With DFT-r2SCAN, we obtain for Al on Si's site next to Si on N's site in β-Si3N4 (P63/m) (charge +4, Cs symmetry, local vibrational mode: the highest of 3, mostly of atoms other than the defect's Al, in a phonon gap) a kinetic energy distribution (KED) fraction for the more strongly contributing of 2 N atoms located 1.98 Å from the defect Al of 0.20, a KE(N)/KE(mode) for N at 1.98 Å from defect Al (lower ratio of 2 such atoms) of 0.19, a kinetic energy fraction of the mode localized on a N atom near the defect of 0.19, a kinetic energy fraction of the mode localized on a Si atom near the defect of 0.08 and a mode kinetic energy fraction on N at 1.82 Å from the defect's Al of 0.03. With DFT-r2SCAN, we obtain for a defect pair of carbon substituting for silicon and a silicon-site vacancy in quartz (SiO2) (P3_221, no. 154) (charge -4, C1 symmetry, local vibrational mode: the 2nd highest of 2) (remark: the structure may be metastable in r2SCAN; may lie within the host's longitudinal optical band) a kinetic energy distribution (KED) fraction for the C atom in the defect of 0.48, a mode kinetic energy fraction on O at 1.33 Å from the defect's C of 0.20, a mode kinetic energy fraction on O at 1.35 Å from the defect's C of 0.04 and an angle between the c axis and the displacement of the defect C atom of 78 deg. With DFT-r2SCAN, we obtain for a defect pair of a substitutional arsenic impurity and a nitrogen interstitial defect in diamond cubic Si (charge 0, Cs symmetry, local vibrational mode: the highest of 3) a kinetic energy distribution (KED) fraction for the N atom in the defect of 0.80, a mode KE fraction on one Si (1.71 Å from defect N) of 0.09, a mode KE fraction on one Si (1.73 Å from defect N) of 0.09, a mode KE fraction on one Si (1.80 Å from defect N) of 0.02 and an angle between ⟨111⟩ and the displacement of the defect N atom of 4 deg.